Calculated properties

Q: What does TASK on r²SCAN geometries give for the coherent twin boundary on (111) in cubic GaAs in F-43m (a rotation twin, under 2% compressive biaxial strain in the plane, repeated every 36 Å) (remark: not checked against measurements; a shift away from the gap comes only from the repetition)?
A: The calculated decrease in band gap is 0.004 eV, the VBM shift relative to the perfect crystal is 0.010 eV and the CBM shift relative to the perfect crystal is 0.006 eV.

Q: What does r²SCAN give for the I1 stacking fault on (0001) in CdS in P63mc (under 3% tensile strain along the plane's normal, counting the work against that constant stress, repeated every 52 Å) (remark: not checked against measurements)?
A: The calculated decrease in band gap is 0.007 eV, the VBM shift relative to the perfect crystal is 0.001 eV and the CBM shift relative to the perfect crystal is -0.005 eV.

Task: estimate the r²SCAN result for the I2 stacking fault on (0001) in hexagonal ZnS in P6_3mc (repeated every 50 Å) (remark: not checked against measurements; a shift away from the gap comes only from the repetition).
Answer: calculated decrease in band gap 0.012 eV, VBM shift relative to the perfect crystal -0.001 eV and CBM shift relative to the perfect crystal -0.013 eV

Task: estimate the r²SCAN result for the I3 (T2) stacking fault on (0001) in hexagonal GaP in P6_3mc (repeated every 51 Å) (remark: not checked against measurements; a shift away from the gap comes only from the repetition).
Answer: calculated decrease in band gap 0.000 eV, VBM shift relative to the perfect crystal -0.008 eV and CBM shift relative to the perfect crystal -0.008 eV

Q: What does TASK on r²SCAN geometries give for the antiphase boundary on (110) in CdTe in F-43m (after sliding sideways from the ideal structure, under 3% tensile strain along the plane's normal, counting the work against that constant stress, repeated every 31 Å) (remark: not checked against measurements)?
A: The calculated decrease in band gap is 0.881 eV, the VBM shift relative to the perfect crystal is 0.529 eV and the CBM shift relative to the perfect crystal is -0.352 eV.

Q: What does HSE06 on r²SCAN geometries give for the extrinsic stacking fault on (0001) in hexagonal Ge in P6_3/mmc (repeated every 56 Å) (remark: a shift away from the gap comes only from the repetition)?
A: The calculated decrease in band gap is -0.029 eV, the VBM shift relative to the perfect crystal is -0.020 eV and the CBM shift relative to the perfect crystal is 0.009 eV.

Q: What does r²SCAN give for the I3 (T2) stacking fault on (0001) in hexagonal BeO in P6_3mc (repeated every 52 Å) (remark: not checked against measurements)?
A: The calculated decrease in band gap is 0.061 eV, the VBM shift relative to the perfect crystal is 0.023 eV and the CBM shift relative to the perfect crystal is -0.038 eV.

Q: What does r²SCAN give for the twin lamella three spacings thick on (111) in GaSb in F-43m (both faces together, repeated every 53 Å) (remark: not checked against measurements; a shift away from the gap comes only from the repetition)?
A: The calculated decrease in band gap is 0.007 eV, the VBM shift relative to the perfect crystal is 0.020 eV and the CBM shift relative to the perfect crystal is 0.013 eV.

Q: What does TASK on r²SCAN geometries give for the antiphase boundary on (110) in cubic BeTe in F-43m (repeated every 30 Å) (remark: not checked against measurements)?
A: The calculated decrease in band gap is 3.005 eV, the VBM shift relative to the perfect crystal is 1.400 eV and the CBM shift relative to the perfect crystal is -1.605 eV.

Q: What does r²SCAN give for the coherent twin boundary on (111) in BAs in F-43m (a rotation twin, under 3% compressive strain along the plane's normal, counting the work against that constant stress, repeated every 35 Å) (remark: not checked against measurements; a shift away from the gap comes only from the repetition)?
A: The calculated decrease in band gap is -0.030 eV, the VBM shift relative to the perfect crystal is -0.013 eV and the CBM shift relative to the perfect crystal is 0.017 eV.

Task: estimate the HSE06 on r²SCAN geometries result for the antiphase boundary on (110) in cubic AlAs in F-43m (after sliding sideways from the ideal structure, under 2% tensile biaxial strain in the plane, repeated every 30 Å) (remark: not checked against measurements).
Answer: calculated decrease in band gap 0.494 eV, VBM shift relative to the perfect crystal 0.415 eV, CBM shift relative to the perfect crystal -0.079 eV and calculated reference band gap, defect-free bulk 1.956 eV

Task: estimate the r²SCAN result for the inversion domain boundary of Holt's type on (10-10) in hexagonal BN in P6_3mc (repeated every 31 Å) (remark: not checked against measurements).
Answer: calculated decrease in band gap 1.767 eV, VBM shift relative to the perfect crystal 1.261 eV and CBM shift relative to the perfect crystal -0.506 eV

Task: estimate the HSE06 on r²SCAN geometries result for the intrinsic stacking fault on (111) in cubic GaN in F-43m (repeated every 44 Å) (remark: a shift away from the gap comes only from the repetition; may be wrong, to judge by measurements).
Answer: calculated decrease in band gap 0.017 eV, VBM shift relative to the perfect crystal 0.031 eV and CBM shift relative to the perfect crystal 0.014 eV

Task: estimate the r²SCAN result for the coherent twin boundary on (111) in cubic InAs in F-43m (a rotation twin, repeated every 36 Å) (remark: not checked against measurements; a shift away from the gap comes only from the repetition).
Answer: calculated decrease in band gap -0.004 eV, VBM shift relative to the perfect crystal 0.005 eV and CBM shift relative to the perfect crystal 0.009 eV

Task: estimate the r²SCAN result for the coherent twin boundary on (111) in Si in Fd-3m (under 2% tensile biaxial strain in the plane, repeated every 34 Å) (remark: not checked against measurements; a shift away from the gap comes only from the repetition).
Answer: calculated decrease in band gap -0.012 eV, VBM shift relative to the perfect crystal -0.005 eV and CBM shift relative to the perfect crystal 0.006 eV

Q: What does HSE06 on r²SCAN geometries give for the intrinsic stacking fault on (111) in ZnTe in F-43m (under 3% tensile strain along the plane's normal, counting the work against that constant stress, repeated every 51 Å) (remark: not checked against measurements; a shift away from the gap comes only from the repetition)?
A: The calculated decrease in band gap is 0.003 eV, the VBM shift relative to the perfect crystal is 0.008 eV and the CBM shift relative to the perfect crystal is 0.005 eV.